Compound; System; Functional; Remark; Result
bilayer of α-In2Se3-type Al2Te3 (fourfold side down) in AbBcA CaAbC stacking; site order: bottom to top, uppercase = anion; HSE06 on r2SCAN+rVV10 geometries; "not checked against measurements; rough, as the gap is nearly or fully closed"; "valence band maximum relative to the vacuum above (at 0.26 of the way from Γ to M) -6.035 eV; share of the valence band maximum on layer 1 from the bottom 0.00 %; share of the valence band maximum on layer 2 from the bottom 100 %; conduction band minimum relative to the vacuum above (at M) -5.976 eV; share of the conduction band minimum on layer 1 from the bottom 98 %; share of the conduction band minimum on layer 2 from the bottom 2 %"
bilayer of GaSe-type GaInS2 (S-Ga-In-S from the bottom) on GaSe in AbbA CbbC stacking; stacking listed bottom to top, anions in uppercase, layers strained to a common in-plane lattice constant; optB86b-vdW; not checked against measurements; "valence band maximum relative to the vacuum above -6.150 eV; conduction band minimum relative to the vacuum above -4.870 eV"
bilayer of GaSe-type GaInS2 (S-Ga-In-S from the bottom) on PtSe2 in AbC BccB stacking; stacking listed bottom to top, anions in uppercase, layers strained to a common in-plane lattice constant; rev-vdW-DF2; not checked against measurements; "valence band maximum relative to the vacuum above -6.112 eV; conduction band minimum relative to the vacuum above -4.856 eV"
bilayer of H-MoSTe (S-Mo-Te from the bottom) in AbA BaB stacking; site order: bottom to top, uppercase = anion; DFT-LDA; "not checked against measurements; rough, as the gap is nearly or fully closed"; "valence band maximum relative to the vacuum above -3.581 eV; conduction band minimum relative to the vacuum above -3.544 eV"
bilayer of GaSe-type Ga2SeTe (Se-Ga-Ga-Te from the bottom) on ZrSe2 in AbC BaaB stacking; stacking listed bottom to top, anions in uppercase, layers strained to a common in-plane lattice constant; rev-vdW-DF2; "not checked against measurements; rough, as the gap is nearly or fully closed"; "valence band maximum relative to the vacuum above -4.955 eV; conduction band minimum relative to the vacuum above -4.923 eV"
untwisted (0°) bilayer of CdCl2 atop ZrSe2 with the stacking sequence AbC AbC; stacking listed bottom to top, anions in uppercase, layers strained to a common in-plane lattice constant; optB86b-vdW; not checked against measurements; "valence band maximum relative to the vacuum above -5.686 eV; conduction band minimum relative to the vacuum above -5.225 eV"
AbC AcB-stacked antiparallel heterobilayer of MgCl2 on SnS2; stacking listed bottom to top, anions in uppercase, layers strained to a common in-plane lattice constant; HSE06 on r2SCAN+rVV10 geometries; not checked against measurements; "valence band maximum relative to the vacuum above (at 0.28 of the way from Γ to M) -7.315 eV; share of the valence band maximum on layer 1 from the bottom 100 %; share of the valence band maximum on layer 2 from the bottom 0.00 %; conduction band minimum relative to the vacuum above (at M) -4.851 eV; share of the conduction band minimum on layer 1 from the bottom 99 %; share of the conduction band minimum on layer 2 from the bottom 1 %"
a 6-layer stack of BN in Ab Bc Ab Bc Ca Ab stacking; sites lettered from the bottom, anions in capitals; DFT-LDA; not checked against measurements; "valence band maximum relative to the vacuum above -5.689 eV; conduction band minimum relative to the vacuum above -1.800 eV"
vertically stacked bilayer of PtSSe over GaS (PtSSe ordered S-Pt-Se from below) in AbbA BaC stacking; stacking listed bottom to top, anions in uppercase, layers strained to a common in-plane lattice constant; DFT-LDA; not checked against measurements; "valence band maximum relative to the vacuum above -5.357 eV; conduction band minimum relative to the vacuum above -4.292 eV"
1L-SnS2 on polar 1L-CuBiP2S6; polar layer strained into a √3×√3 on 1×1 coincidence cell at 30° rotation, its side without copper facing SnS2 and its dipole pointing the opposite way; rev-vdW-DF2; not checked against measurements; "valence band maximum relative to the vacuum above -6.497 eV; conduction band minimum relative to the vacuum above -5.435 eV"
an α-In2Se3-type monolayer of GaInS2Se (S-Ga-Se-In-S from the bottom); relaxed from a polar start, fourfold metal below and sixfold above; DFT-LDA; not checked against measurements; "valence band maximum relative to the vacuum above -6.553 eV; conduction band minimum relative to the vacuum above -6.159 eV"
bilayer of CdI2-type ZnCl2 on HfS2 with parallel layers in AbC/AbC stacking; stacking listed bottom to top, anions in uppercase, layers strained to a common in-plane lattice constant; rev-vdW-DF2; not checked against measurements; "valence band maximum relative to the vacuum above -6.388 eV; conduction band minimum relative to the vacuum above -5.301 eV"
bilayer of GaSe-type GaInTe2 (Te-In-Ga-Te from the bottom) on GaSe-type GaInTe2 (Te-Ga-In-Te from the bottom) in AbbA CbbC stacking; site order: bottom to top, uppercase = anion; optB86b-vdW; not checked against measurements; "valence band maximum relative to the vacuum above -5.083 eV; conduction band minimum relative to the vacuum above -4.241 eV"
heterobilayer of SnSSe over ZrSe2, stacked AbC BaC, with atomic planes S, Sn, Se from the bottom up in the upper layer; stacking listed bottom to top, anions in uppercase, layers strained to a common in-plane lattice constant; r2SCAN+rVV10; not checked against measurements; "valence band maximum relative to the vacuum above (at Γ) -5.714 eV; share of the valence band maximum on layer 1 from the bottom 100 %; share of the valence band maximum on layer 2 from the bottom 0.00 %; conduction band minimum relative to the vacuum above (at M) -5.168 eV; share of the conduction band minimum on layer 1 from the bottom 31 %; share of the conduction band minimum on layer 2 from the bottom 69 %"
4-layer GaS stack with AbbA BaaB AccA CaaC stacking; site order: bottom to top, uppercase = anion; r2SCAN+rVV10; not checked against measurements; "valence band maximum relative to the vacuum above (at 0.07 of the way from Γ to K) -5.979 eV; share of the valence band maximum on layer 1 from the bottom 13 %; share of the valence band maximum on layer 2 from the bottom 36 %; share of the valence band maximum on layer 3 from the bottom 38 %; share of the valence band maximum on layer 4 from the bottom 13 %; conduction band minimum relative to the vacuum above (at M) -3.901 eV"
WS2 multilayer of 6 layers in the AbA BcB AbA CaC BcB CaC stacking order; site order: bottom to top, uppercase = anion; DFT-LDA; not checked against measurements; "valence band maximum relative to the vacuum above -5.181 eV; conduction band minimum relative to the vacuum above -4.321 eV"